Ti4TaCo3 (space group P4/mmm)
functional: PET-OMat-S (machine-learned potential)
bulk modulus: 155 GPa

Ta₄PdPt₅ (space group Amm2)
functional: MACE-MPA-0 (machine-learned potential)
bulk modulus: 233 GPa

PtNiS₄ (space group C2/m)
functional: rVV10
bulk modulus: 58 GPa

Ti₃W₃Al₂C₄ (space group P3m1)
functional: DFT-PBEsol
bulk modulus: 226 GPa